DFT results

## monoclinic ordered Sb1.5PAs1.5Ga in Cm
SevenNet-0 (machine-learned potential) results
remark: doubtful: it relaxed to a cell whose proportions differ from the given one's by over 8%
energy of formation: -0.04 eV per atom

## tetragonal ordered MgSn0.5Si0.5N2 in I-4, +1% uniaxial strain along [001]
HSE06@PBE results
calculated band gap: 3.38 eV

## tetragonal ruthenium(VIII) oxide (RuO4) in I-42m
r²SCAN+D3(BJ) results
volume: 14.8 Å³ per atom

## T′-lanthanum cuprate in I4/mmm
DFT (PBEsol) results
density of states within about 0.2 eV of the Fermi level: 0.126 states/eV per atom